Computed values

reaction SiH2Cl2* → SiH2Cl* + Cl* on Co/Si-terminated CoSi(100) precovered with 8.5 Cl per nm², 1.17 nm² of surface per periodic cell; RPBE//rev-vdW-DF2 (remark: not checked against measurements; the surface itself rearranges; it may split as it lands; the layer rearranges into a higher form than its reference, and a lower one may exist); ΔE of reaction with adsorbates at infinite separation 3.05 eV
Ta$_2$N in No. 162, Ti diffusion by exchange with a vacancy, Ta-site substitutional–vacancy pair, vacancy also on the Ta site; PBEsol on r2SCAN geometries (remark: not checked against measurements); E$_b$(solute–vacancy), with E$_b$ > 0 for attraction 0.00 eV
pristine Cu(111), reaction SiMe3(NEt2) → C7H18NSi* + H* (by C-H scission; SiMe3(NEt2) = (diethylamino)trimethylsilane), cell footprint 0.88 nm², gas pressure set to 10 Pa; transition-state theory on optB88-vdW//r2SCAN+rVV10 (remark: r2SCAN+rVV10 missed its lab check on sticking probabilities; assumes that the H is carried off); base-10 logarithm of the per-site net rate in s⁻¹ at 150 °C, assuming no competing reactions 1.9; base-10 logarithm of the per-site net rate in s⁻¹ at 250 °C, assuming no competing reactions 1.3; base-10 logarithm of the per-site net rate in s⁻¹ at 350 °C, assuming no competing reactions 1.0; base-10 logarithm of the per-site net rate in s⁻¹ at 450 °C, assuming no competing reactions 0.8
(Ga, Ta):ZrO$_2$, antipolar orthorhombic Pbca, Ga/(all cations) = 3.12%, Ta/(all cations) = 3.12%, fully relaxed Zr$_{30}$GaTaO$_{64}$ supercell, one special quasi-random structure; r2SCAN+rVV10; effective coordination number of O 3.4; mean interatomic distance from O to its bonded neighbors 2.138 angstrom